According to PBEsol, BaAl2HfO6 (space group P4/mmm) (at 10 GPa) (remark: doubtful) has a hole effective mass mh* harmonically averaged over directions of 2.028 m_e.

At the r2SCAN level, ZrOS (space group F-43m) shows a hole effective mass mh* harmonically averaged over directions of 0.547 m_e.

At the PBEsol+D3(BJ) level, ordered Ga0.625Al0.375Se (space group #156) ((0001) biaxial strain, ε = +1%) shows a hole effective mass mh* harmonically averaged over directions of 0.305 m_e.

According to PBE, InGaO3 (space group #161) ((11-20)-plane biaxial strain: +3%, cell clamped out of plane) (remark: doubtful) has a hole effective mass mh* harmonically averaged over directions of 1.610 m_e and an energy relative to the unstrained structure of 19.14 meV/atom.